DFT-r2SCAN gives B2Pd3Rh (space group C2/m, No. 12) a nearest neighbours (Rh–B) of 2.04 Å and a nearest neighbours (Pd–B) of 2.14 Å.
r2SCAN+rVV10 predicts that AgSbSn2 (space group R-3m, No. 166) has a nearest neighbours (Ag–Sn) of 2.87 Å and a nearest neighbours (Sn–Sb) of 3.04 Å.
DFT-r2SCAN gives AuCoZr3 (space group C2/m, No. 12) a nearest neighbours (Zr–Co) of 2.47 Å and a nearest neighbours (Au–Au) of 2.70 Å.
DFT-r2SCAN gives N6NbTaTh2 (space group P21/c, No. 14) a nearest neighbours (Ta–N) of 2.07 Å, a nearest neighbours (Nb–N) of 2.08 Å and a nearest neighbours (Th–N) of 2.38 Å.